Computed values

DFT-r2SCAN run on ScAl7N8 (space group Cm), vanadium incorporated on the Al sublattice, alloy with ordered site occupancy, 2a crystallographic site with 4 adjacent nitrogen atoms, 1.91 Å away on average finished: net atomic charge of V from Bader analysis, defect charge state +2 = 2.03 e, net atomic charge of V from Bader analysis, defect charge state +1 = 1.88 e, net atomic charge of V from Bader analysis, defect charge state 0 = 1.68 e, net atomic charge of V from Bader analysis, defect charge state -1 = 1.39 e, net atomic charge of V from Bader analysis, defect charge state -2 = 1.00 e
DFT-r2SCAN run on GaAl7N8 (space group Cm), vanadium incorporated on the Ga sublattice, alloy with an ordered atomic arrangement finished: net atomic charge of V from Bader analysis, defect charge state +2 = 2.04 e, net atomic charge of V from Bader analysis, defect charge state +1 = 1.89 e, net atomic charge of V from Bader analysis, defect charge state 0 = 1.67 e, net atomic charge of V from Bader analysis, defect charge state -1 = 1.36 e